DFT results

Within PBE, AgNiAu2Sn2 [#63] is found to have a heat of formation of -0.08 eV/atom.

The Sn_Al defect in D0c Pt3Al (1 in every 8 substituted) was studied in PBE, where its lattice parameter along the a axis equals 5.547 Å, its lattice constant c equals 7.945 Å, its average of the 12 shortest interatomic distances from the doping site equals 2.843 Å and its change in average atomic volume equals 1.368 %.

The (010) surface plane of Ni2AuAg [#12] (4.2 Å thick) was studied in PBE, where its work function φ equals 4.66 eV.

The (110) surface plane of B3 BeTe (11.9 Å thick) was studied in LAK, where its ionization potential equals 5.39 eV.

Within vdW-DF-cx, a two-dimensional crystal of TaWS2Te2 [#8] (2-layer-thick film) is found to have a cleavage energy of 0.55 J/m2.

Pb2TiTaO6 [#123] was studied in r²SCAN, where its lattice parameter along the a axis equals 4.003 Å and its lattice constant c equals 8.027 Å.

The (010) surface plane of TiSi [#65] (8.3 Å thick) was studied in PBE+rVV10L, where its work function φ equals 3.69 eV.

Within SevenNet-0 (machine-learned potential), HfPtBi [I4mm] is found to have an incompressibility of 93 GPa.